ordered Cs0.75Rb1.25Te (space group Pm, #6) by DFT-HSE06 (remark: doubtful: it includes the strain energy of another functional's geometry) => energy relative to the composition-weighted average of Cs2Te and Rb2Te in their Pnma forms 10.89 meV per atom
ordered Cs0.25Rb1.75Te (space group Pm, #6) by WC (remark: doubtful: it includes the strain energy of another functional's geometry) => energy relative to the composition-weighted average of Cs2Te and Rb2Te in their Pnma forms 7.405 meV per atom